1. LaAlN2 [P4/nmm]: hybrid DFT (HSE06) valence band complexity factor N$_v$*K* from HSE06 18.6, minimum effective mass of holes over all directions at the HSE06 level 0.48 m₀, min[E$_{VB1}$(k) − E$_{VB2}$(k)] for the top two valence bands near the VBM (HSE06) 0.00 eV, assured hole Fermi surface complexity factor (HSE06) 12.8, assured hole density-of-states effective mass (HSE06) 3.84 m₀
2. HfAl2 [Cmmm], (310) surface: DFT (r2SCAN) surface energy per unit area 1.93 J/m^2
3. CdGa$_2$O$_4$ spinel: hybrid DFT (HSE06) volume 11.4 Å3/atom
4. AlNbO$_3$ [No. 189], (10$\bar{1}$1) slab: DFT (r2SCAN) (remark: may be polar) surface energy per unit area 2.24 J/m^2
5. monoclinic Cu2HgSnTe2S2(100) [C2]: r2SCAN+rVV10 surface energy per unit area 0.41 J/m^2
6. rhombohedral K$_2$Sn$_2$O$_3$ [No. 166]: the study of doping limits (r2SCAN+rVV10, against HSE06's band edges) p-type Fermi-level pinning energy above the valence-band maximum -0.74 eV, upper limit of the Fermi level under n-type doping, measured down from the CBM -0.03 eV
7. Lu$_2$YC [No. 166]: r2SCAN+D4 crystallographic density D$_x$ 7.98 g/cc, energy above the convex hull of competing phases 8 meV per atom, D(E$_F$) 0.45 per eV per atom
8. VIr$_4$Zn$_3$ [No. 59]: DFT (r2SCAN) crystallographic density D$_x$ 15.56 g/cc, energy above the convex hull of competing phases 50 meV per atom, cohesive energy per atom 5.07 eV/atom, D(E$_F$) 0.32 per eV per atom